First-principles data

fcc ScH2 by PET-OMAD-S (machine-learned potential) (remark: without LO-TO splitting) => top optical phonon 1194 cm⁻¹